First-principles data

clean Ru(0001) surface, tricarbonyl(trimethylenemethane)ruthenium adsorbed on a full inhibitor layer of butanal (bound by butanal → C4H7O* + ½ H2; 3.8 per nm²), 1.57 nm² cell
functional: transition-state theory on rev-vdW-DF2//r2SCAN+rVV10
remark: not checked against measurements; with estimated vibrations
log10 of the first-order rate constant for molecular desorption in s⁻¹ at 150 °C: 12.7

short-circuited Ru(0001)/wurtzite GaN(0001)/Ru(0001) capacitor, 8 cation planes thick, hcp Ru strained to fit the film, abrupt single-domain model
functional: r2SCAN+rVV10
remark: not checked against measurements
zero-field P$_{z}$ of the mid-film structure (layered hexagonal reference): 135.3 μC/cm²
dielectric displacement at the film centre: 136.9 μC/cm²
perpendicular strain ε$_{⊥}$ at the centre of the film, measured from bulk with the same in-plane lattice: 0.0 %
mean bulk cation–anion polar displacement along the out-of-plane direction: 0.64 Å

two-atom system of uncharged N and Xe in free space, lowest electronic state found, head-on collision, by centre-of-mass energy
functional: scalar-relativistic ωB97M-V
remark: not checked against measurements
distance of closest approach at 1 eV: 2.341 Å
distance of closest approach at 3 eV: 1.763 Å
distance of closest approach at 10 eV: 1.433 Å
distance of closest approach at 30 eV: 1.195 Å
distance of closest approach at 100 eV: 0.934 Å
distance of closest approach at 300 eV: 0.682 Å

gas-phase EI fragmentation RhI$_{4}$ + e⁻ → [RhI$_{3}$]⁺ (rearrangement ion) + I + 2e⁻
functional: ωB97M-V//ωB97X-D3(BJ)
remark: not checked against measurements; a ground state's spin is unsure
thermochemical reaction threshold ΔE(0 K): 9.84 eV

a-CaMgSi$_{2}$O$_{6}$, reaction Mg-O + H2O → Mg-OH + H-O of one molecule with one Mg-O bond, at one 1.97 Å bond picked as typical, with the attacked Mg bonded to 6 O, and the leaving O to 1 Si, 1 Mg and 1 Ca at angles of 101° and 129° to the bond
functional: r2SCAN+rVV10
remark: a learned potential made the glass; the attacked bond doesn't fully break
calculated transition-state band gap at Γ: 4.25 eV
calculated cell bandgap at the Γ point after the reaction: 4.14 eV

β-Si$_{3}$N$_{4}$, Ir atom occupying a Si lattice site, in its lowest form at each charge
functional: HSE
remark: the supercell may bias an open shell's anisotropy; not checked against measurements
formation energy relative to the unstrained crystal at -1.5% hydrostatic volume strain, defect charge 0: 145 meV
formation energy relative to the unstrained crystal at +1.5% hydrostatic volume strain, defect charge 0: -148 meV
E$_{form}$(ε$_{biax}$ = -2%) − E$_{form}$(ε$_{biax}$ = 0), (001) plane, q = 0: 263 meV
E$_{form}$(ε$_{biax}$ = +2%) − E$_{form}$(ε$_{biax}$ = 0), (001) plane, q = 0: -331 meV
ΔE$_{form}$ (-1% strain, uniaxial stress ∥ [100], q = 0, most stable orientation): -47 meV
ΔE$_{form}$ (+1% strain, uniaxial stress ∥ [100], q = 0, most stable orientation): -178 meV

amorphous Si$_{2}$N$_{2}$O (1.7 NH$_{2}$/nm², 3.4 OH/nm², 3.4 NH/nm²), reaction N-H* + SiH3Me → N-SiH2Me* + H2 (SiH3Me = methylsilane), 1.18 nm² cell
functional: r2SCAN+rVV10
remark: one patch of a glass that a learned potential made; the slab has a lower form
H-H separation at the saddle point (bond formed in the reaction): 1.66 Å
Si–N separation at the saddle point for the bond that forms: 1.86 Å
N–H separation at the saddle point for the bond that breaks: 1.05 Å
Si–H separation at the saddle point for the bond that breaks: 2.30 Å
lower bound on the magnitude of the imaginary vibrational frequency at the transition state: 380 cm-1

copper adatom on free-standing single-layer 1T-PtSe$_{2}$
functional: r2SCAN+rVV10
remark: not checked against measurements
binding energy of the free neutral atom to the sheet (positive if bound): 2.23 eV

H adsorbed on the Al/Sc-terminated (111) surface of Al$_{3}$Sc with 13.8 preadsorbed N atoms per nm², 1.16 nm² cell
functional: rev-vdW-DF2
remark: this method missed its lab check on clean surfaces; the surface itself rearranges; the layer rearranges into a lower form than its reference; the layer is metastable
E$_{f}$ [reference species: H$_{2}$(g)]: -0.79 eV
E$_{ads}$ − E$_{ads}$(clean surface), positive if weaker: -0.36 eV

B2H6 adsorbed on bare Si(100), with buckled dimers (p(2×2)), coverage 0.85 per nm², intact
functional: r2SCAN+rVV10
remark: at best metastable, as a reacted form is lower in r2SCAN+rVV10
length of the shortest adsorbate-to-surface H-Si bond: 1.87 Å
largest Δr(B–H) upon adsorption: 0.050 Å

low-density amorphous InGaZnO$_{4}$ (4.75 g/cm³), Ga atom (with a share of the trapped electrons; neighbours O at 1.86, 1.87 and 2.00 Å; nearest metal In at 2.77 Å; 1.63 Å from the defect) at an O vacancy (charge 0; the missing O was bonded to 1 In and 1 Ga; nearest metals In at 1.6 Å, Ga at 1.6 Å, In at 3.2 Å, Zn at 3.6 Å and Ga at 3.8 Å)
functional: HSE06 on r2SCAN geometries
remark: such values missed their lab check; a learned potential made the glass; the sign means little, as η is near 1
quadrupole interaction constant C_Q of the ⁷¹Ga nucleus: 18.2 MHz
quadrupolar asymmetry parameter η$_{Q}$: 0.98

gas-phase silylation Rh(EtCp)(chd) + SiH4 → Rh(SiH3)(chd) + EtCpH, EtCpH: 1-ethylcyclopentadiene, chd: 1,3-cyclohexadiene
functional: ωB97X-D3(BJ)
ΔS$_{TS}$ (298 K, 1 bar, singlet, step 2 of 2, vs. separated reactants): -145.9 J/(mol K)
ΔZPVE (TS minus isolated reactants, singlet PES, step 2 of 2): 1.6 kJ/mol

amorphous SiO$_{2}$/amorphous InGaZnO$_{4}$ heterostructure, Si atom (bonded to 1 F at 1.58 Å and 3 O at 1.58 to 1.66 Å; bonded to the added F; 1.5 Å into the amorphous SiO2 from the interface) at an O vacancy with added F (charge +1; 2.1 Å into the amorphous SiO2 from the interface) in a stack
functional: HSE06 ΔSCF
remark: atoms' shifts narrowly missed their lab check; one small model of the interface; includes a wider rearrangement of the stack; atoms move off their sites; the frozen core made Si's shifts 12% too large in test molecules
E$_{B}$(Si 2p, with defect) − E$_{B}$(Si 2p, same atom without defect): 0.77 eV

gaseous CCl2I2, name: dichlorodiiodomethane
functional: CCSD(T)//ωB97X-D3(BJ)
IE_v: 9.37 eV

HfSiO$_{4}$ (I4$_{1}$/amd, No. 141), Al atom occupying a Si lattice site, net spin 1 μB at charge 0 and 0 μB at charge -1
functional: HISS
remark: the same atoms are lower as another defect; the carrier changes its orbital on the way; such barriers missed their lab check, and real ones can be far lower
Marcus barrier for hole capture in charge state -1: 0.01 eV

free-standing rutile (P42/mnm) GeO$_{2}$(110) slab with 2 cation layers, bare
functional: r2SCAN+rVV10
remark: not checked against measurements
surface energy per unit area (mean of both faces): 1.2 J/m2
energy above the bulk P42/mnm rutile phase: 678.1 meV per cation
magnitude of the vacuum-level step across the film: 0.00 eV

Zr$_{2}$Si(110)-Zr (CuAl$_{2}$ prototype), flat clean surface, cut with its top layer 0.87 Å above the next (Si) layer, primitive surface cell
functional: r2SCAN + Boltzmann transport
remark: this method missed its lab check on pure metals
drift-momentum loss fraction 1 − p on electron scattering (specular = 0): 0.281
dρ/d(1/t) per surface in the thick-film limit, averaged over transport directions: 9.03 μΩ cm nm
(ρ$_{film}$ − ρ$_{0}$)·t/2 for a thick film with two identical surfaces, j ∥ [001]: 4.14 μΩ cm nm
(ρ$_{film}$ − ρ$_{0}$)·t/2 for a thick film with two identical surfaces, j ∥ [1$\bar{1}$0]: 13.93 μΩ cm nm
diffuse scattering fraction 1 - p before relaxation (0 for specular scattering): 0.232
slope of film resistivity versus inverse thickness per surface, thick-film limit, if surface scattering were fully diffuse: 32.18 μΩ cm nm

Pd (Fm-3m), inclusion of four hexagonally stacked layers on (111), both faces together
functional: r²SCAN
remark: rough
expansion normal to the fault plane: 0.09 Å

[Si(C$_{2}$H$_{3}$NO$_{2}$)(OH)$_{3}$]⁻ in aqueous solution, trigonal bipyramidal, singlet, ligand bound by 1 O on N and 1 carbonyl O; ligand, in any protonation state: acetohydroxamate
functional: ωB97M-V/SMD//B3LYP-D4 with no outer waters
ε$_{HOMO}$: -8.657 eV
lowest unoccupied MO energy (orbital may be spatially diffuse): 0.816 eV
Gibbs energy of solvation in a continuum solvent: -279.4 kJ/mol
electric dipole moment μ (centre-of-mass origin): 1.47 D

the gas-phase dissociation WCp(NO)⁺ → WCp⁺ + NO
functional: ωB97M-V//ωB97X-D3(BJ)
remark: not checked against measurements; spin-contaminated; a ground state's spin is unsure
fragmentation energy at 0 K: 3.30 eV

amorphous AlF$_{3}$, reaction Al* + 3 F* + SiI4(g) → Al vacancy + AlF2I(g) + SiFI3(g) at a top Al atom (originally bonded to 5 F), 1.39 nm² cell
functional: rev-vdW-DF2//r2SCAN+rVV10
remark: r2SCAN+rVV10 missed its lab check on which materials etch; one site of one small amorphous model
energy of the overall reaction per atom removed: 3.53 eV

gas-phase reaction Si(CF3)(NMe2)3 → Si(NMe2)3 + CF3
functional: a collision-limit estimate on CCSD(T)//PBE0-D3(BJ)
remark: not checked against measurements
log10 of the upper-bound first-order rate constant (s⁻¹) in the high-pressure limit at 200 °C: -23.5
log10 of the upper-bound first-order rate constant (s⁻¹) in the high-pressure limit at 300 °C: -16.0
log10 of the upper-bound first-order rate constant (s⁻¹) in the high-pressure limit at 400 °C: -10.7

an O vacancy near the interface of amorphous HfO2 on amorphous Al2O3, 1.0 Å into the amorphous Al2O3 from interface 2, at a site bonded to 2 Al + 1 Hf
functional: HSE
remark: one site in one model
net spin magnetic moment in charge state 0: 0.00 μ_B
shortest Al-Al distance across the vacancy in charge state 0: 2.52 Å

clean TiN(100) surface, reaction C6H18NSi2* + H2 → SiMe3(NHSiMe3) + H* at a full inhibitor layer of hexamethyldisilazane (bound by SiMe3(NHSiMe3) → Si2C6H18N* + ½ H2; 1.7 per nm²), 1.78 nm² cell
functional: r2SCAN+rVV10
remark: this method missed its lab check on layers' densities and losses
activation energy from the adsorbed state: 0.49 eV
apparent activation energy relative to the separated reactants: 0.46 eV
reaction energy to the adsorbed products, relative to the separated reactants: -0.01 eV
reaction energy including product desorption, relative to the separated reactants: 1.52 eV
energy required to desorb the gaseous product: 1.53 eV

reaction (Cp)* → cyclo[CCHCHCHCH]* + H* on Rh(111) precovered with 9.9 O per nm², 1.01 nm² cell
functional: harmonic transition-state theory on r2SCAN+rVV10//rev-vdW-DF2
remark: the same calculation in rev-vdW-DF2 missed its lab check on clean surfaces' barriers; the layer rearranges into a higher form than its reference, and a lower one may exist; the search may have missed a lower arrangement of the layer; the slab's lower magnetic state isn't used
log10(k$_{1}$/s⁻¹), forward step, T = 200 °C: -2.8
log10(k$_{1}$/s⁻¹), forward step, T = 300 °C: 0.1
log10(k$_{1}$/s⁻¹), forward step, T = 400 °C: 2.2
lg(k$_{rev}$/s⁻¹) at 300 °C, site-normalised, unit coverages: 10.8

vacant O site near the junction of Si$_{4}$O$_{5}$N$_{2}$ with the (001) surface of Si, 4.7 Å into the amorphous Si4O5N2 from interface 1, total charge 0, reaction: among the atoms of Si-Si + H2O, a step that breaks O-H and forms Si-H
functional: RPBE + transition-state theory with a kT/h prefactor
remark: one path at one site in one model; a more direct path may be much lower; may include a change elsewhere in the stack; not checked against measurements
log10(k$_{f}$/s⁻¹) with zero-point energy correction at 125 °C: 9.4
log10(k$_{f}$/s⁻¹) with zero-point energy correction at 400 °C: 11.1
zero-point-corrected log10 of the reverse reaction rate in s⁻¹ at 125 °C: -26.5
zero-point-corrected log10 of the reverse reaction rate in s⁻¹ at 400 °C: -10.2

β-ZrF4(100), reaction Zr* + 4 F* + 3 SiBr4(g) → Zr vacancy + ZrFBr3(g) + 3 SiFBr3(g) at a top Zr atom (originally bonded to 6 F), 1.54 nm² cell
functional: ωB97M-V//r2SCAN+rVV10
remark: r2SCAN+rVV10 missed its lab check on which materials etch
energy of the overall reaction per atom removed: 2.53 eV

bare AlN(10-10), C atom (in C4H12NSi; bonded to 3 H and N; one of 2 alike) of reacted SiMe2(NMe2)2 (split into C4H12NSi (on Al and N) and C2H6N (on Al)), coverage 1.08 per nm²
functional: HSE06 ΔSCF on r2SCAN+rVV10 geometries
remark: its lab check passed, but had no case like this; other products may be lower
C 1s XPS peak position on a binding-energy scale zeroed at the adsorbate-free surface's vacuum level and calibrated with one measured line: 291.01 eV

unpassivated (111)-oriented CoSi$_{2}$ with a terminal Si-Co-Si trilayer, inhibitor layer of (dimethylamino)trimethylsilane (bound by SiMe3(NMe2) → SiC5H14N* + H*), 1.10 nm² cell
functional: r2SCAN+rVV10
remark: this method missed its lab check on layers' densities and losses
saturation coverage θ$_{sat}$ (filled until no sites remain or further molecules gain over 0.6 eV less than the first): 2.7 molecules per nm²

HfSiO4 on Si(001), O atom (bonded to 2 Si at 1.63 to 1.64 Å with an angle of 145°; 4.1 Å from the defect's centre; 0.1 Å into the Si from the interface) at a Si dangling bond (backed by three Si) (charge +1; 1.0 Å into the Si from the interface) in a stack
functional: PBEsol ΔSCF on HSE06 geometries
remark: atoms' shifts narrowly missed their lab check; one small model of the interface; a final state kept from drawing electrons into an empty level; includes this model's interface dipole
ΔE$_{B}$(O 1s) referenced to the average line position inside the a-HfSiO$_{4}$ layer without the defect: -0.03 eV
initial-state component of the O 1s binding-energy shift, referenced to the average peak position inside the pristine a-HfSiO$_{4}$: 0.51 eV
final-state shift ΔE$_{FS}$(O 1s) vs. the mean line inside a-HfSiO$_{4}$ without the defect: -0.54 eV

amorphous Ta$_{2}$O$_{5}$ surface with an OH density of 4.7 nm⁻², reaction O-H* + Si(nPr)(OMe)3 → O-Si(nPr)(OMe)2* + MeOH (Si(nPr)(OMe)3 = trimethoxy(propyl)silane), 1.27 nm² cell, gas at 10 Pa
functional: transition-state theory on optB88-vdW//r2SCAN+rVV10
remark: r2SCAN+rVV10 missed its lab check on sticking probabilities; one patch of a glass that a learned potential made; the saddle may be that of another motion; the slab has a lower form
Arrhenius activation energy of the reaction from the adsorbed state at 250 °C: 1.09 eV
log10 of the first-order rate constant for reaction of the adsorbed species, in s⁻¹, at 250 °C: 2.6
log10 of the reaction probability per surface collision at 250 °C: -3.7

the gas-phase dissociative electron attachment e⁻ + CF2BrI → CF2I + Br⁻
functional: r2SCAN-D4//ωB97X-D3(BJ)
remark: not checked against measurements
thermochemical reaction threshold ΔE(0 K): -0.75 eV